Computed values

## KFeSe₂ (C2/c)
DFT-PBE results
magnetic moment: 0.00 μB/atom